First-principles data

Zn4OSe3 [R3m] by GGA-PBEsol (remark: without LO-TO splitting) -> highest zone-center phonon frequency 499 cm⁻¹
AlBN2 [P3m1, #156], (0001) plane strained biaxially by -2.4% by GGA-PBEsol (remark: without LO-TO splitting) -> highest zone-center phonon frequency 1027 cm⁻¹
MgHf2Nb [Pmm2, #25] by PET-OMAD-S (machine-learned potential) (remark: without LO-TO splitting) -> highest zone-center phonon frequency 277 cm⁻¹
SnSi7 [P-43m, #215], (001) plane strained biaxially by -0.5% by GGA-PBE (remark: without LO-TO splitting) -> highest zone-center phonon frequency 474 cm⁻¹
InAlPSb [R3m, #160] by GGA-PBE (remark: without LO-TO splitting) -> highest zone-center phonon frequency 398 cm⁻¹
ScInN2 [P3m1, #156] by GGA-PBEsol (remark: without LO-TO splitting) -> highest zone-center phonon frequency 561 cm⁻¹
alpha-CdSO4, (001) plane strained biaxially by +3% by AM05 (remark: without LO-TO splitting) -> highest zone-center phonon frequency 1078 cm⁻¹
CdZnTe2 [P3m1, #156], (0001) biaxial strain, ε_∥ = +1%, ε_⊥ = 0 by GGA-PBE (remark: without LO-TO splitting) -> highest zone-center phonon frequency 161 cm⁻¹